{"compound": "hexagonal SnPtLa", "space_group": "P63/mmc, hexagonal", "method": "DFT-PBE", "net magnetic moment [μB/atom]": 0.00}